DFT results

| compound | symmetry | system | theory | remark | binding energy (positive if they attract) [eV] |
|---|---|---|---|---|---|
| copper | Fm$\bar{3}$m | Ag-N pair (Ag on Cu's site and interstitial N), 108-site supercell, 3.06 Å apart, sharing 3 host neighbours, N beside 6 Cu | RPBE on rescaled r2SCAN geometries | not checked against measurements | 0.076 |